formula  system  functional  result
InCl3 + GeH2 → In(GeH2Cl)Cl2 (insertion, gas phase)  -  ωB97X-D3(BJ)  length of the reacting In–Cl bond in the first reactant 2.28 Å; Mayer bond order (MBO) of the reactive In–Cl bond in the first reactant 1.06; q_Hirshfeld(In) in the first reactant 0.67 e
transition state of the gas-phase ligand exchange InCl3 + Si(CH3)3(N(CH3)2) → In(N(CH3)2)Cl2 + SiCl(CH3)3  singlet path  ωB97X-D3(BJ)  interatomic distance R(In-Cl) of the cleaving bond 2.50 Å; Mayer bond order (MBO) of the In–Cl bond being broken 0.47; interatomic distance R(Si-N) of the cleaving bond 2.39 Å; Mayer bond order (MBO) of the Si–N bond being broken 0.34; length of the forming In–N bond 2.09 Å; Mayer bond order between the bond-forming In and N atoms 0.65